First-principles data

## H2O(ads) → OH(ads) + H(ads) on Ru(0001) at a C2H5 precoverage of 5.9 nm⁻², lateral cell area: 1.02 nm²
r2SCAN+rVV10//rev-vdW-DF2 results
remark: the same calculation in rev-vdW-DF2 missed its lab check on clean surfaces' barriers
activation barrier relative to the adsorbed reactant: 0.59 eV
activation energy of the reverse reaction from the separately adsorbed products: 1.17 eV
saddle-point energy with respect to the gaseous reactant: 0.35 eV